Calculated properties

HSE06 gives the B-vacancy pair (BMg–VO) in rock-salt MgO (charge +2, spin 1/2, about Cs symmetry, nucleus: Mg with 5 O at 2.03 to 2.21 Å, 3.05 Å from the atom with the most spin, mean of 2 alike) (remark: the isotropic part lacks core polarization) a ²⁵Mg HFC principal component Aii (smallest in magnitude) of -15.9 MHz, a ²⁵Mg principal hyperfine coupling constant of intermediate magnitude of -15.9 MHz and a ²⁵Mg principal hyperfine coupling constant of largest magnitude of -20.9 MHz.

HSE06 predicts that the Mg-P pair (MgSi–PSi) in β-Si3N4 (charge +1, spin 1, about C1 symmetry, nucleus: Mg with 4 N at 1.91 to 1.98 Å, part of the defect, 1.98 Å from the atom with the most spin) (remark: the isotropic part lacks core polarization) has a ²⁵Mg HFC principal component Aii (smallest in magnitude) of 3.09 MHz, a ²⁵Mg principal hyperfine coupling constant of intermediate magnitude of 3.20 MHz and a ²⁵Mg principal hyperfine coupling constant of largest magnitude of 3.48 MHz.